When Ni8O7 in P21/m is calculated with r2SCAN, the density is 6.99 g/cm³, the energy above competing phases is 47 meV/atom, the cohesive energy is 4.85 eV/atom and the states at Fermi level is 0.08 per eV per atom.
When GdBi17Sb6TeSe35 in Pm, monoclinic is calculated with r²SCAN+rVV10, the density is 6.90 g/cm³, the energy above competing phases is 30 meV/atom and the cohesive energy is 3.13 eV/atom.
When Rh3Au2Al4 in I4/mmm, tetragonal is calculated with r2SCAN, the density is 10.45 g/cm³, the energy above competing phases is 28 meV/atom, the cohesive energy is 5.03 eV/atom and the states at Fermi level is 0.25 per eV per atom.
We ran r2SCAN on CaHgSn in P63mc, hexagonal and found that its density is 7.56 g/cm³, its energy above competing phases is -44 meV/atom, its cohesive energy is 2.53 eV/atom and its states at Fermi level is 0.12 per eV per atom.
We ran r²SCAN+rVV10 on SrWO4 in I41/amd and found that its density is 5.58 g/cm³, its energy above competing phases is 67 meV/atom and its cohesive energy is 6.48 eV/atom. Experiment gives SrWO4 (scheelite, I41/a) a density of 6.35 g/cm³ (calculated from X-ray cell).
When quadruple perovskite YCu3V4O12 is calculated with r2SCAN, the density is 5.79 g/cm³, the energy above competing phases is 59 meV/atom, the cohesive energy is 5.71 eV/atom and the states at Fermi level is 0.32 per eV per atom.
We ran r²SCAN+rVV10 on K6Li3Al3Sb2As4 in C222, orthorhombic and found that its density is 3.19 g/cm³, its energy above competing phases is 55 meV/atom and its cohesive energy is 2.89 eV/atom.
When 2H-VTe2 is calculated with r²SCAN+rVV10, the density is 6.47 g/cm³, the energy above competing phases is 136 meV/atom and the cohesive energy is 3.72 eV/atom.